DFT results

crystal & case & functional & remark & result \\
\hline
non-crystalline In–Ga–Zn oxide with [In]:[Ga]:[Zn] = 2:1:3 & Zn atom (bonded to 4 O; to 5 O without the defect; 3.29 Å from the defect) at an O vacancy (charge +2; the missing O was bonded to 1 In and 3 Zn; nearest metals Zn at 1.9 Å, Zn at 2.1 Å, In at 2.5 Å, Zn at 2.6 Å and Zn at 3.1 Å) & r²SCAN & such values missed their lab check; a learned potential made the glass & ⁶⁷Zn quadrupole coupling constant (C_Q) -25.0 MHz; asymmetry parameter η of the electric field gradient tensor 0.43 \\
individual Si atom on an unsupported graphene layer without defects & - & HSE06-D3(BJ) on r²SCAN+rVV10 geometries & r2SCAN+rVV10 missed the one such barrier measured; bonds of the sheet break open; partly strain, at r2SCAN+rVV10's lattice constant & TS energy for crossing the sheet (free-atom reference) 6.45 eV \\